Computed values

HSE06 run on MoPt in Pmma, +3.6% shear strain between [010] and [001] finished: theoretical bandgap energy = 0.0 eV
DD-PBE0 run on W2SSe3 in P3m1, no. 156 finished: theoretical bandgap energy = 1.3 eV
HSE06 run on LiHgBiF6 in P3, no. 143, +0.5% uniaxial deformation along [0001] finished: theoretical bandgap energy = 4.7 eV
HSE06 run on Ba7SrO8 in P-6m2, no. 187 finished: theoretical bandgap energy = 3.9 eV
r2SCAN run on Au6In in P4/mmm, no. 123 finished: theoretical bandgap energy = 0.0 eV
HSEsol run on MgCd3Te4 in I-42m, no. 121 finished: theoretical bandgap energy = 1.9 eV
r2SCAN run on WMoRu5Ag in Amm2 finished: theoretical bandgap energy = 0.0 eV
HSE06 run on BeZn3Te4 in R3m, no. 160, under +4.5% shear between [1-100] and [0001] finished: theoretical bandgap energy = 2.5 eV
HSE06 run on HfTiSe4 in C2/m, no. 12, in the HfSnSe4 lattice finished: theoretical bandgap energy = 0.8 eV
GLLB-SC run on Zn4Se3Te in Pmm2, no. 25 finished: theoretical bandgap energy = 1.7 eV
evGW@r²SCAN run on MgHgS2 in Pmc21, no. 26 finished: theoretical bandgap energy = 2.7 eV
DD-r²SCANH run on NaNb3O8 in C2/c, no. 15 finished: theoretical bandgap energy = 5.0 eV
DD-PBE0 run on Hf2PbGeO8 in Cmmm, no. 65 finished: theoretical bandgap energy = 2.8 eV
GW (G₀W₀@PBEsol) run on Li2SrCaSb2 in P-3m1, no. 164 finished: theoretical bandgap energy = 1.3 eV
HSE06 run on Pd2Si3 in P63/mmc, no. 194, in the Ni2Si3 lattice finished: theoretical bandgap energy = 0.0 eV
vdW-DF-C09 run on Cd2HgZn3Se6 in P3m1, no. 156 finished: theoretical bandgap energy = 0.4 eV